Simulation summary

Q: What does GGA-PBEsol give for AgCuNiIn (F-43m)?
A: The density of states within about 0.2 eV of the Fermi level is 0.439 states/eV per atom, the mean Fermi velocity is 8.107 10⁵ m/s, the elastic constant C11 is 142.6 GPa, the elastic constant C12 is 142.3 GPa and the elastic constant C44 is 72.33 GPa.

Task: estimate the GGA-PBEsol result for a sheet of MnFeP2Te6 (remark: doubtful).
Answer: work function 4.55 eV

Q: What does HSE06@PBE give for hexagonal La2SSe2 (P-6m2)?
A: The calculated band gap is 2.23 eV.

Q: What does LDA give for Ni3AgN (Pm-3m) (remark: doubtful: it includes the strain energy of another functional's geometry)?
A: The energy of formation is -0.16 eV/atom.

Task: estimate the GGA-PBEsol result for cubic Rb2SiF6 (rubidium fluosilicate) (Fm-3m).
Answer: mean electron mass 0.53 m_e

Q: What does PET-MAD-S 1.6 (machine-learned potential) give for monoclinic W3Mo5N8 (Cm) (under biaxial strain of -2% in the (001) plane)?
A: The energy relative to the unstrained cell is 11.73 meV/atom and the mean in-plane stress, positive in tension is -9.728 GPa.

Q: What does PW91 give for orthorhombic GaAl2Sb2As (Imm2) (biaxially strained by +1.5% in the (001) plane, cell otherwise fixed)?
A: The energy relative to the unstrained cell is 4.534 meV/atom and the mean in-plane stress, positive in tension is 1.678 GPa.

Q: What does MACE-MPA-0+D3(BJ) (machine-learned potential) give for inverse perovskite Ca3SnO (biaxially strained by +1.5% in the (001) plane, cell otherwise fixed)?
A: The energy relative to the unstrained cell is 4.305 meV/atom and the mean in-plane stress, positive in tension is 2.030 GPa.

Q: What does GGA-PBEsol give for Ru3Ir2Co (C2/m) (+1% biaxial strain in the (100) plane, other dimensions held)?
A: The density of states within about 0.2 eV of the Fermi level is 1.075 states/eV per atom, the spin polarisation near the Fermi level is -1.90 %, the largest spin moment on one atom is 0.743 μB, the energy relative to the unstrained cell is 6.296 meV/atom and the mean in-plane stress, positive in tension is 7.692 GPa.

Task: estimate the r²SCAN result for MgSn3Cd2O6 (P4mm) (at 4.5 GPa) (remark: doubtful: the gap is so narrow that the bands may be inverted).
Answer: mean electron mass 1.28 m_e

Task: estimate the GFN1-xTB (tight binding) result for 4H-germanium (under biaxial strain of +1.5% in the (10-10) plane).
Answer: energy relative to the unstrained cell 4.204 meV/atom and mean in-plane stress, positive in tension 1.818 GPa

Task: estimate the GGA-PBE result for a sheet of GeSe (germanium(II) selenide) (biaxial strain ε_∥ = +3%).
Answer: ionization energy 4.92 eV

Task: estimate the PET-OMat-S (machine-learned potential) result for rhombohedral Ni3Sb (R-3m).
Answer: elastic constant C11 121.1 GPa, elastic constant C12 99.55 GPa, elastic constant C13 133.1 GPa, elastic constant C33 160.8 GPa and elastic constant C44 66.59 GPa

Q: What does PBE+D3(BJ) give for trigonal In4Se3S (P3m1) (uniaxial strain ∥ [1-100]: +1%)?
A: The calculated band gap is 0.33 eV.

Q: What does GGA-PBEsol give for hexagonal WS2 (tungsten(IV) sulfide) (P63/mmc) (biaxially strained by +2.4% in the (0001) plane, cell otherwise fixed)?
A: The calculated band gap is 0.79 eV.
Measurements on unstrained WS2 (2H, P63/mmc) find a band gap of 1.35 eV (bulk).

Task: estimate the PET-OMAD-S (machine-learned potential) result for Li6MgCl8 (Fm-3m) (-1.5% biaxial strain in the (110) plane).
Answer: energy relative to the unstrained cell 1.542 meV/atom and mean in-plane stress, positive in tension -0.972 GPa